AuIRb$_2$ (No. 123), on the lattice of Rb2AuBr / HSE12s / calculated electronic band gap: 1.62 eV
NbPt$_2$ (No. 139) / HSE (remark: without LO-TO splitting) / highest Γ-point phonon frequency: 177 1/cm
WTiC (P-3m1) / HSE / E$_{form}$: -0.49 eV/atom
CdHg$_2$MgTe$_4$ (No. 8) / r²SCAN / E$_{form}$: -0.50 eV/atom
CrFe$_4$Pt (No. 216) / r2SCAN+rVV10 / net magnetic moment μ: 2.54 μB per atom
InK$_2$LuO$_4$ (No. 10) / MACE-MPA-0+D3(BJ) (machine-learned potential) / E$_{form}$: -2.45 eV/atom
BaP$_2$Ti (No. 12) / r2SCAN+D3(BJ)+SOC / DOS within ~0.4 eV of E$_F$: 0.266 states/eV per atom
GeSi$_3$ (No. 122), +3% uniaxial strain along [100] / DFT-LDA / lowest zone-centre optic mode frequency (negative when imaginary): 115.1 1/cm
Mg$_3$O$_2$S$_2$Zn (No. 25) / HISS / highest Γ-point phonon frequency of the simulation cell: 616.8 1/cm
BaTa$_2$O$_6$ (barium metatantalate) (No. 12) / HSE / calculated electronic band gap: 5.60 eV [experimental value: BaTa2O6 (orthorhombic): band gap = 4.1 eV]
CsRbAgCl7 (I-4m2) / r²SCAN / E$_{form}$: -1.15 eV/atom
H$_3$Na$_2$Rb (No. 71) / r²SCAN (remark: without LO-TO splitting) / highest Γ-point phonon frequency: 909 1/cm
PbS$_2$SeSn$_2$ (No. 36) / GGA-PBEsol / hole effective mass (harmonic mean over directions): 0.263 m_0
CrMoPd$_8$ (No. 83), on the lattice of CrMoNi8 / WC / calculated electronic band gap: 0.00 eV
Ta5V (P4/mmm), +1.5% uniaxial strain along [110] / r2SCAN+D3(BJ)-ATM / DOS within ~0.2 eV of E$_F$: 1.395 states/eV per atom / E$_{strained}$ − E$_{unstrained}$: 1.766 meV/atom / uniaxial stress (tension positive): 2.136 GPa
BrI$_5$InNa$_2$Sb (No. 1) / DFT-LDA / E$_{form}$: -1.25 eV/atom